Computed values

Formula; Symmetry; System; Theory; Result
wurtzite-stannite Cu₂CdSiS₄; -; pressurized to 5 GPa; PBEsol; median energy of the optical transitions 5.289 eV
La₄Ag₂PbGa; R-3m, rhombohedral; -; PET-OMat-S (machine-learned potential); "shear modulus (Hill average) 15.74 GPa; Young's modulus (Hill average) 42.53 GPa; elastic constant C11 73.56 GPa; elastic constant C12 39.12 GPa; elastic constant C13 32.52 GPa; elastic constant C33 72.86 GPa"
YSbSe₃; Cc, monoclinic; -; LDA; calculated band gap 0.26 eV
Ru₅Rh₃; Im-3m, cubic; -; HISS; "density of states within about 0.2 eV of the Fermi level 0.399 states/eV per atom; spin polarisation near the Fermi level -56.28 %; largest spin moment on one atom 2.658 μB"
Al2TaNbO8; Cm; -3% biaxial strain in the (100) plane, other dimensions held; revTPSS; electron effective mass 1.45 electron masses
TaW₄ZrN₆; P-6m2, hexagonal; -; MACE-MPA-0 (machine-learned potential); "elastic constant C44 126.7 GPa; Poisson's ratio (Hill average) 0.314; longitudinal speed of sound in a polycrystal 6.148 km/s; transverse speed of sound in a polycrystal 3.202 km/s; elastic Debye temperature 488.0 K"
VRu₃; Pm-3m, cubic; -; r2SCAN; "density 10.93 g/cm³; mean distance to the nearest neighbour 2.669 Å; lattice constant a 3.775 Å; mean distance from the Ru site to its 12 nearest neighbours 2.669 Å"
Cd₅S₃Se₂; Immm, orthorhombic; [001], [100] shear strain component = +2.25%; PET-OMat-S (machine-learned potential); "energy relative to the unstrained cell 1.222 meV/atom; shear stress 0.780 GPa"